* PtTe₂ contact to ML PbI₂: r²SCAN+rVV10 unrelaxed W_sep 0.190 J/m², interlayer distance 3.70 Å, contact work function 4.38 eV, vacuum-level shift ΔE_vac upon sheet adsorption -0.0835 eV
* VTe₂ contact to ML MoSi₂N₄: r²SCAN+rVV10 unrelaxed W_sep 0.299 J/m², interlayer distance 3.60 Å, contact work function 4.69 eV, vacuum-level shift ΔE_vac upon sheet adsorption -0.137 eV